Compound & Space group & Case & Method & Remark & Result \\
\hline
(110)-oriented Ti8C3N2 surface & C2/m & 15.4 Å thick & GAM & - & density of states within about 0.2 eV of the Fermi energy 0.715 states/eV per atom \\
FePtNi & C2 & (001) surface, 10.6 Å film & DFT (r2SCAN) & - & density of states within about 0.2 eV of the Fermi energy 0.712 states/eV per atom; spin polarization near E_F -62.44 %; maximum site-projected spin moment 3.389 μB \\
(101)-oriented Al3Ni2Ru surface & P4/mmm & 5.6 Å thick & rMS-RPBEl & - & density of states within about 0.2 eV of the Fermi energy 0.646 states/eV per atom \\
ordered Ba0.5Sr1.5Zn & P4mm & - & BEEF-vdW & - & density of states within about 0.2 eV of the Fermi energy 0.872 states/eV per atom \\
Sc5IrNi4 & P4/mmm & (110) surface, 8.8 Å film & vdW-DF-cx & - & density of states within about 0.2 eV of the Fermi energy 0.565 states/eV per atom \\
(010)-oriented Ga4Sr3 surface & Immm & 7.1 Å thick & DFT (PBEsol) & - & density of states within about 0.2 eV of the Fermi energy 0.719 states/eV per atom \\
RuB & - & (10-10) slab, thickness ≈ 12 Å, Ga substituted for the outermost B & MS0 & - & density of states within about 0.2 eV of the Fermi energy 0.413 states/eV per atom \\
(10-10)-oriented NiTiSc surface & P-62m & 3.6 Å thick & DFT (PBEsol) & - & density of states within about 0.2 eV of the Fermi energy 1.297 states/eV per atom; spin polarization near E_F 45.08 %; maximum site-projected spin moment 0.565 μB \\
(110)-oriented InZnY2 surface & Fm-3m & 10.3 Å thick & TM & doubtful & density of states within about 0.2 eV of the Fermi energy 0.938 states/eV per atom \\
(110)-oriented ZnRhRuV surface & F-43m & 4.2 Å thick & DFT (r2SCAN) & doubtful & density of states within about 0.2 eV of the Fermi energy 0.640 states/eV per atom \\
(110)-oriented AlFe2W surface & P4/mmm & 16.1 Å thick & DFT-LDA & - & density of states within about 0.2 eV of the Fermi energy 0.747 states/eV per atom \\
Ag3In & Pmmn & - & OFR2 & - & density of states within about 0.2 eV of the Fermi energy 0.311 states/eV per atom \\
CoHfSi & I4/mmm & - & DFT-LDA & - & density of states within about 0.2 eV of the Fermi energy 0.650 states/eV per atom \\
Pd3CoFe2 & P4/mmm & - & v2-sregTM & - & density of states within about 0.2 eV of the Fermi energy 0.713 states/eV per atom; spin polarization near E_F -64.09 %; maximum site-projected spin moment 3.020 μB \\
Al4Sc5La & P4/mmm & - & hybrid DFT (HSE06) & - & density of states within about 0.2 eV of the Fermi energy 0.412 states/eV per atom \\
C54 TiSi2 & - & - & rMS-RPBEl & - & density of states within about 0.2 eV of the Fermi energy 0.354 states/eV per atom \\
(100)-oriented AgVZr surface & P4/nmm & 10.7 Å thick & hybrid DFT (HSE06) & - & density of states within about 0.2 eV of the Fermi energy 0.708 states/eV per atom \\
Ge3Te4 & C2/m & (001) surface, 12.4 Å film & hybrid DFT (HSE06) & - & density of states within about 0.2 eV of the Fermi energy 0.298 states/eV per atom \\
(10-10)-oriented SnRh2Ba surface & P6_3/mmc & 11.8 Å thick & DFT (PBEsol) & - & density of states within about 0.2 eV of the Fermi energy 0.757 states/eV per atom \\
(100)-oriented Ta2Si surface & Pnma & 16.8 Å thick & DFT (PBEsol) & - & density of states within about 0.2 eV of the Fermi energy 0.554 states/eV per atom \\
V4Mo3 & R-3m & (0001) surface, 12.4 Å film & DFT-LDA & - & density of states within about 0.2 eV of the Fermi energy 0.965 states/eV per atom \\
IrRh & Pmmn & (110) surface, 11.0 Å film & LDA (VWN) & - & density of states within about 0.2 eV of the Fermi energy 1.283 states/eV per atom \\
MgNi2In & - & (10-10) film, about 11 Å thick (on the ordered crystal's own axes), with Tl for the outermost In & DFT-LDA & - & density of states within about 0.2 eV of the Fermi energy 0.682 states/eV per atom \\
(110)-oriented Zn2Lu surface & Imma & 9.1 Å thick & HISS & - & density of states within about 0.2 eV of the Fermi energy 0.443 states/eV per atom \\